First-principles data

NiOsO4 (space group Cmmm, #65) by r²SCAN → net magnetic moment 0.16 μB per atom
Li3CuF6 (space group R-3, #148) by r²SCAN (remark: the magnetic order is undecided) → net magnetic moment 0.00 μB per atom